optB88-vdW//r2SCAN+rVV10 run on Cu(111) (clean surface), reaction Ru(tmm)(CO)3 → Ru(tmm)(CO)2* + CO* (Ru(tmm)(CO)3 = tricarbonyl(trimethylenemethane)ruthenium) at a full inhibitor layer of butyltrihydroxysilane (bound by Si(nBu)(OH)3 → SiC4H11O3* + ½ H2; 5.4 per nm²), less one molecule per cell,, 1.48 nm² cell (remark: not checked against measurements; a lower path may exist; a surface atom is drawn up, over an unknown barrier; from a constrained structure, not a true saddle; its electronic state is in doubt; the inhibitors move aside, over an unknown barrier; the reference layer relaxed to a lower form) finished: transition-state energy (relative to the separated reactants) = 3.37 eV, activation barrier (from the adsorbed state) = 3.90 eV, shift of the transition-state energy by the inhibitor (inhibited less uninhibited surface, each at its best site) = 3.41 eV
r2SCAN+rVV10 run on a-SiO2 with an OH site density of 4.1 sites/nm², reaction O-H* + HfCl4 → O-HfCl3* + HCl at a full inhibitor layer of (dimethylamino)dimethyl(octyl)silane (bound by SiMe2(nOct)(NMe2) + H* → SiC10H23* + C2H7N; 2.8 per nm²), less one molecule per cell,, 1.45 nm² cell (remark: not checked against measurements; an unconfirmed saddle; one patch of a glass that a learned potential made; the reference layer relaxed to a lower form; the slab has a lower form) finished: transition-state energy (relative to the separated reactants) = -0.13 eV, activation barrier (from the adsorbed state) = 0.83 eV, shift of the transition-state energy by the inhibitor (inhibited less uninhibited surface, each at its best site) = 0.60 eV